1. Cd₅Zn₃Se₈ (space group P3m1): hybrid DFT (HSE06) lattice constant a 4.218 Å, lattice constant c 27.80 Å